| Crystal | Space group | System | Theory | Result |
|---|---|---|---|---|
| C36 Laves phase NbCo2 | - | +1.6% axial strain in the [1-100] direction | GGA-PBEsol | density of states within about 0.4 eV of the Fermi level 1.503 states/eV per atom; energy relative to the unstrained cell 3.149 meV/atom; uniaxial stress, positive in tension 5.213 GPa |
| NbMoV2O8 | No. 47 | - | GGA-PBEsol | net magnetic moment 0.32 μB/atom |
| Li2PdIn | No. 216 | with the lattice vectors of Li2PdAl | GGA-PBEsol | density of states within about 0.2 eV of the Fermi level 0.330 states/eV per atom; mean Fermi velocity 9.642 10⁵ m/s; Drude plasma energy (mean over directions) 7.846 eV; resistivity times mean free path, ρλ (mean over directions) 8.078 10⁻¹⁶ Ω m² |
| cubic perovskite yttrium orthoaluminate | - | - | rSCAN | theoretical smallest direct gap 4.050 eV |